First-principles data

crystal, symmetry, case, theory, result
rhombohedral V6MnFe3, R-3m, (10-14) surface plane, DFT-r2SCAN, surface energy γ 2.74 J m-2
GdNi2O4, Fd-3m, -, DFT-r2SCAN, net magnetic moment μ 1.43 μB per atom